Computed values

## ordered Ge₀.₅Si₀.₅O₂ in P6̄m2, no. 187
r2SCAN+D3(BJ) results
volume: 18.6 Å³/atom